Calculated properties

With transition-state theory on r2SCAN+rVV10 (no better than guessing on published processes), we obtain for the initial uptake of (1-ethyl-1,4-cyclohexadiene)(ethylbenzene)ruthenium with no inhibitor on bare Ru(0001) versus bare amorphous Al2O3 (precursor at 10 Pa) (remark: this method missed its lab check on sticking probabilities; first steps on ideal surfaces, not a film's selectivity; one patch of a glass that a learned potential made; the limits are for a further step that takes 1 s or no time; this approach missed its lab check on selectivity; uptake on Ru(0001) may be too high; uptake on bare Al2O3 is rough) a lower bound on log10[r(Ru(0001))/r(bare Al2O3)] at 250 °C of 0.0 and an upper limit of the common logarithm of the uptake rate on Ru(0001) relative to bare Al2O3 at 250 °C of 5.6.